WCuNi6 (P4/mmm)
functional: PET-OMat-S (machine-learned potential)
lowest q = 0 optical phonon frequency ν$_{opt}$ (minus sign if imaginary): 129.5 cm-1

NaBaHgBi (F-43m, #216), +1.5% biaxial (111) strain at constant perpendicular cell length
functional: hybrid DFT (HSE06)
⟨d$_{NN}$⟩: 3.515 Å
minimum distance from Ba to its nearest neighbors: 3.555 Å
first-shell Ba bond distance (max.): 3.570 Å

W2Ru3Ni (Cm), +2.4% biaxial strain in the (100) plane
functional: hybrid DFT (HSE06)
volume: 14.2 Å^3/atom

TaMo$_{3}$Rh$_{2}$Co$_{2}$ (Fmm2, #42)
functional: hybrid DFT (HSE06)
volume: 13.7 Å^3/atom

LiVPtCd (F-43m, #216)
functional: optB88-vdW
G$_{H}$: 38.57 GPa
E$_{VRH}$: 105.0 GPa
elastic stiffness c11: 153.8 GPa
elastic stiffness c12: 113.2 GPa
elastic stiffness c44: 59.15 GPa

Sc6NiPt3Cu6 (P-6), at 3 GPa
functional: DFT-PBEsol
calculated energy gap: 0.00 eV

Al$_{5}$InP$_{2}$As$_{4}$ (P3m1, #156), -1% uniaxial strain parallel to [1-100]
functional: GFN1-xTB (tight binding)
strain energy: 0.511 meV atom⁻¹
applied uniaxial stress (σ > 0 for tension): -0.727 GPa

Y$_{2}$Si$_{2}$Se$_{7}$ (C2/m, #12)
functional: MACE-MPA-0 (machine-learned potential)
G$_{H}$: 13.60 GPa
E$_{VRH}$: 35.97 GPa
Poisson's ratio (Hill): 0.323
polycrystalline longitudinal elastic wave velocity v$_{l}$: 3.584 km s⁻¹
polycrystalline transverse sound velocity: 1.833 km s⁻¹
θ$_{D}$ from the mean sound velocity: 198.2 K

Fe$_{3}$Co$_{2}$Al$_{3}$ (R3m, #160)
functional: MACE-MPA-0 (machine-learned potential)
volume: 11.8 Å^3/atom

Ca$_{3}$Zn$_{2}$CdS$_{3}$Se$_{3}$ (Cm, #8)
functional: DFT-PBEsol
directionally averaged hole effective mass (harmonic mean): 0.454 m_0

Ta$_{3}$TiW$_{2}$C$_{3}$ (P3m1, #156)
functional: RPA@r2SCAN
formation energy from the elements: -0.51 eV per atom

BeFe$_{2}$Si (P4/mmm, #123)
functional: DFT (r2SCAN)
formation energy from the elements: -0.09 eV per atom

Y2Al3 (Cmcm)
functional: DFT (r2SCAN)
ρ$_{calc}$: 3.849 g/cm^3
⟨d$_{NN}$⟩: 2.828 Å
unit-cell edge length a: 3.597 Å
unit-cell edge length b: 27.50 Å
c: 4.514 Å
mean distance between the Al site and its first-shell neighbors: 2.640 Å

AgAl3In2Se8 (P-4)
functional: DFT (r2SCAN)
volume: 26.6 Å^3/atom

La$_{2}$NiZrO$_{6}$ (R-3, #148), lattice fixed to that of La$_{2}$NiTiO$_{6}$
functional: hybrid DFT (HSE06)
magnetic moment: 0.20 μB/atom

dicalcium stannate (I4/mmm, #139), at 16 gigapascals
functional: PET-MAD-S 1.6 (machine-learned potential)
G$_{H}$: 83.81 GPa
E$_{VRH}$: 220.8 GPa
elastic stiffness c11: 375.2 GPa
elastic stiffness c12: 86.72 GPa
elastic stiffness c13: 128.5 GPa
elastic stiffness c33: 377.5 GPa

Au$_{3}$PdIn$_{2}$ (P3m1, #156)
functional: DFT (LDA)
electronic DOS in a window of about ±0.2 eV centered on the Fermi energy: 0.317 states/eV per atom

HfWTi3C5 (R3m), at 4 GPa
functional: LAK
electronic DOS in a window of about ±0.2 eV centered on the Fermi energy: 0.197 states/eV per atom

Li3CoC4 (Immm)
functional: optB86b-vdW
magnetic moment: 0.03 μB/atom

Pb$_{3}$Si$_{13}$ (R3m, #160), -1.5% uniaxial strain parallel to [0001]
functional: PET-OMAD-S (machine-learned potential)
volume: 23.0 Å^3/atom

Au$_{2}$Cu (Cmmm, #65)
functional: EAM (force field)
volume: 14.9 Å^3/atom

NbWCN (P3m1, #156), at 12 gigapascals
functional: DFT (r2SCAN)
electronic DOS in a window of about ±0.2 eV centered on the Fermi energy: 0.425 states/eV per atom

TiW$_{2}$CrN$_{2}$ (P4mm, #99)
functional: DFT (r2SCAN)
electronic DOS in a window of about ±0.2 eV centered on the Fermi energy: 0.329 states/eV per atom

NiGaF$_{5}$ (Immm, #71)
functional: PBEsol+U
calculated energy gap: 3.75 eV